Q: What does r²SCAN ΔSCF on r²SCAN+rVV10 geometries give for a surface N atom (bonded to H and Si, and to Si of the adsorbate; accepting an H bond from N, donating an H bond to N; level with the adsorbate-free surface's top heavy atom) beside the adsorbed product of the step N-H* + SiMe3Cl → N-SiMe3* + HCl on β-Si3N4(0001) surface with 6.0 NH2 and 6.0 NH groups per nm² (coverage 0.67 per nm²) (remark: its lab check passed, but had no case like this; the product may have lower forms)?
A: The N 1s core-level binding energy (CLBE, from the surface's pre-adsorption vacuum level, aligned to one measured peak) is 401.05 eV, the N 1s chemical shift referenced to the substrate's own N 1s line is 0.63 eV, the N 1s XPS shift due to initial-state effects, measured from the substrate's own peak is 0.22 eV and the core-hole screening contribution to the N 1s BE shift relative to the substrate signal is 0.41 eV.

Task: estimate the r²SCAN ΔSCF on r²SCAN+rVV10 geometries result for an N atom (in H6NSi2; bonded to 2 Si, and to Si of the surface) of reacted trisilylamine (split into H6NSi2 (on Si) and SiH3 (on O)) on dehydrated amorphous SiO2 surface exposing strained silicon atoms and bearing 1.4 free OH groups per square nanometer (coverage 0.69 per nm²) (remark: its lab check passed, but had no case like this; one small patch, and a learned potential made the glass; the surface is metastable, as it has a lower form; other products may be lower).
Answer: N 1s core-level binding energy (CLBE, from the surface's pre-adsorption vacuum level, aligned to one measured peak) 403.58 eV